With DFT (r2SCAN), we obtain for NbMnO4 [I4_1md] a maximum spin polarization of the current over all directions of 0.0 %, a maximum altermagnetic spin splitting of 0.00 eV, an avg. altermagnetic splitting ΔE_avg of 0.000 eV and an E(lowest non-altermagnetic order) − E(lowest altermagnetic order) of -43.6 meV per magnetic atom.
With r2SCAN+U, we obtain for Fe2Ca2O5 [Pmmm] a magnetic moment per atom of 0.00 μB per atom.
With DFT (r2SCAN), we obtain for Mn4Pt5Ga2 [P4mm] a V/N of 15.6 A^3/atom.
Calculations on ScNa2RbF6 [R3] with DFT (r2SCAN) yield a volumetric mass density of 3.27 g/cm³ and an atomization energy per atom of 4.74 eV/atom.